{"compound": "bulk AlAs (F-43m) in which 3.12% of the arsenic sites are occupied by germanium (impurity density 6.8×10²⁰ cm⁻³)", "system": "periodic array of neutral dopants, at the undoped r2SCAN lattice, no spin-orbit coupling", "method": "r2SCAN", "remark": "not checked against measurements", "hole–dopant coupling strength (RMS matrix element × cell volume, Δk = 0.55 Å⁻¹, 0.17 eV from the VBM) [eV Å³]": 110}
{"compound": "hexagonal titanium diboride", "space_group": "No. 191", "system": "Bi diffusion by exchange with a vacancy, on Ti's site, paired with a vacancy of Ti", "method": "r2SCAN", "QTAIM charge of Bi in the ground-state configuration [e]": 1.00, "magnetic moment of Bi in the lowest-energy state [Bohr magnetons]": 0, "ΔV_rel (ground state) [Å3]": 11.0, "minimum Bi-B distance in the ground state [Å]": 2.40, "minimum Bi-Ti distance in the ground state [Å]": 2.92}
{"compound": "amorphous Ga-Zn mixed oxide with a molar Ga-to-Zn ratio of 5:1", "system": "Ga atom (bonded to 4 O; 2.88 Å from the defect) at an O vacancy holding one H (charge +1; as H on metal; the missing O was bonded to 2 Ga and 1 Zn; nearest metals Ga at 2.0 Å, Ga at 2.0 Å, Zn at 2.6 Å, Ga at 3.1 Å and Ga at 3.3 Å)", "method": "HSE06 on r2SCAN geometries", "remark": "such values missed their lab check; a learned potential made the glass", "⁷¹Ga quadrupolar coupling constant C_Q [MHz]": 17.4}
{"compound": "attack of aqueous HF₂⁻ on the SiGe cluster model Si(OH)₃-Si(GeH₃)₃ with cleavage of the Si–Si bond", "system": "3 further explicit waters, etchant at 1 mol/L, associative path", "method": "r2SCAN-D4/SMD//B3LYP-D4", "remark": "this method missed its lab check; the change with temperature is unreliable", "log10 of the pseudo-first-order Eyring rate constant per bond in s⁻¹ at 80 °C and 1 mol/L etchant": 4.2}
{"compound": "Cu(hfac)(cod) adsorbed on Al-terminated θ-CuAl2(001) precovered with 3.8 C2H5 per nm²", "system": "1.83 nm² cell, cod: 1,5-cyclooctadiene, hfac: hexafluoroacetylacetonate", "method": "optB88-vdW//rev-vdW-DF2", "remark": "a rough estimate, and no saddle; the path's top lies elsewhere", "E_barrier for adlayer penetration, from the gas phase [eV]": 0.07}
{"compound": "Janus monolayer of SnS-type SnGeTe₂ with the GeTe half above and the SnTe half below", "system": "relaxed from a polar start", "method": "LDA", "remark": "not checked against measurements", "theoretical band gap Eg [eV]": 0.6}
{"compound": "Ge(111), with one H on each top Ge atom", "system": "etch step (*Ge)GeH3 + H2O(g) → *GeH + GeH3(OH)(g) (H2O breaking the last Ge-Ge back bond), 1.25 nm² cell", "method": "HSE06-D3(BJ)//r2SCAN+rVV10 with a ωB97M-V cluster correction", "remark": "r2SCAN+rVV10 missed its lab check on barriers", "ΔE‡ relative to the adsorbed reactants [eV]": 1.74, "transition-state energy minus the sum of the isolated reactant energies [eV]": 1.60, "Ea,rev (from adsorbed products) [eV]": 1.33, "overall barrier height (greatest energy of any state above any preceding one, desorption steps included) [eV]": 1.74}
{"compound": "W(001)/o-Hf₀.₅Zr₀.₅O₂/W(001) heterostructure with excess O at an areal density of 6.0 nm⁻²", "system": "interstitial O (1.9 Å into the orthorhombic Hf0.5Zr0.5O2 from the electrode's outer plane that the polarization points towards; nearest its centre are O at 0.0 Å, Zr at 2.0 Å and Zr at 2.1 Å) in a stack", "method": "PBEsol on r2SCAN geometries", "remark": "atoms' shifts narrowly missed their lab check; one small model of the interface; the stack has a lower, rebuilt form; includes a wider rearrangement of the stack", "defect-induced O 1s BE shift without final-state effects (one atom 2.7 Å from the defect center, higher signed value of the 2 site types there) [eV]": -0.06, "defect-induced O 1s BE shift in the initial-state approximation (one atom, 2.9 Å from the defect center) [eV]": -0.09, "defect-induced O 1s BE shift in the initial-state approximation (one atom, 3.1 Å from the defect center) [eV]": -0.40, "defect-induced W 4f BE shift in the initial-state approximation (one atom, 3.2 Å from the defect center) [eV]": 0.03, "defect-induced O 1s BE shift in the initial-state approximation (one atom, 3.2 Å from the defect center) [eV]": -0.43, "defect-induced O 1s BE shift in the initial-state approximation (one atom, 3.5 Å from the defect center) [eV]": -0.23}
{"compound": "a shorted capacitor of polar (Pca21) Hf0.5Zr0.5O2 (001) between Ti-ended TiN(111) electrodes", "system": "8 cation planes thick, ordered alloy, rock-salt TiN strained to fit the film, abrupt single-domain model, polarization counted from cubic fluorite, polarized from bottom to top, with one O vacancy in the outermost layer at the bottom interface, one per 79 Å², neutral cell, planes counted from the interface that the polarization points away from", "method": "r2SCAN+rVV10", "remark": "not checked against measurements; the film became distorted at an interface", "LDOS at EF (cation plane 2) [per eV per cation]": 0.017, "LDOS at EF (cation plane 3) [per eV per cation]": 0.0030, "LDOS at EF (cation plane 4) [per eV per cation]": 0.00047}
{"compound": "hexagonal titanium silicon carbide", "space_group": "No. 194", "system": "Au substituting for Ti (Au_Ti), the lowest of the inequivalent sites", "method": "RPBE on r2SCAN geometries", "remark": "not checked against measurements", "solution energy of Au relative to bulk Au and bulk Ti [eV]": 4.19}
{"compound": "regular Zn-O bond near the interface of amorphous Al₂O₃ on ZnO(11-20)", "system": "0.1 Å into the ZnO from interface 1, total charge 0, reaction: Zn-O + H2 → Zn-H + H-O", "method": "r2SCAN", "remark": "one path at one site in one model; not checked against measurements", "transition-state energy relative to the isolated neutral site and gas-phase H₂ [eV]": 2.44, "formation energy of the final state from the neutral site and gas-phase H₂ [eV]": 2.04}
{"compound": "monoclinic arsenic triselenide", "space_group": "No. 14", "system": "Pb substituting for As (Pb_As), on the 4e site with 3 Se neighbours at a mean 2.43 Å", "method": "r2SCAN+rVV10 with HSE06 band edges", "remark": "spin-orbit coupling matters here, and is left out; this method missed its lab check", "transition level (−1/+1) above Ev [eV]": 0.45, "transition level (−1/+1) below Ec [eV]": 1.55}